{"compound": "monoclinic ZrO2", "system": "(Ta_Zr–Sr_Zr) defect complex, charge -2, spin 1/2, about C1 symmetry, nucleus: O with 3 Zr at 2.07 to 2.36 Å and 1 Ta at 2.27 Å, 2.27 Å from the atom with the most spin", "method": "r2SCAN on HSE06 geometries", "remark": "the sign means little, as η is near 1", "¹⁷O nuclear quadrupole coupling e²Qq/h [MHz]": -1.29}
{"compound": "monoclinic HfO2", "space_group": "P21/c, monoclinic", "system": "(Li_i–Mg_Hf) defect complex, charge 0, spin 1/2, about C1 symmetry, nucleus: O with 1 Li at 1.97 Å and 3 Hf at 2.08 to 2.25 Å, 2.63 Å from the atom with the most spin", "method": "r2SCAN on HSE06 geometries", "remark": "this charge is never the stable one; the sign means little, as η is near 1", "¹⁷O nuclear quadrupole coupling e²Qq/h [MHz]": 1.79}
{"compound": "HfZrO4", "space_group": "Pc, monoclinic", "system": "(F_O–Al_Hf) defect complex, polar orthorhombic phase, Hf and Zr in alternate (001) planes, charge +1, spin 1/2, on the O site with 2 Hf and 1 Zr at a mean 2.11 Å, about C1 symmetry, nucleus: O with 2 Hf at 2.01 to 2.20 Å and 1 Zr at 2.16 Å, 2.72 Å from the atom with the most spin", "method": "r2SCAN on HSE06 geometries", "remark": "a lower, rearranged state exists", "¹⁷O nuclear quadrupole coupling e²Qq/h [MHz]": 1.57, "N↑ − N↓ in the atom's Voronoi cell [electrons]": 0.042}
{"compound": "β-Ga2O3", "system": "(Mg_Ga–Cl_O) defect complex, charge +1, spin 1/2, on the O site with 3 Ga at a mean 1.91 Å and the Ga site with 6 O at a mean 2.00 Å, about C1 symmetry, nucleus: O with 3 Ga at 1.85 to 1.93 Å, 2.74 Å from the atom with the most spin", "method": "r2SCAN on HSE06 geometries", "¹⁷O nuclear quadrupole coupling e²Qq/h [MHz]": 6.21, "N↑ − N↓ in the atom's Voronoi cell [electrons]": 0.048}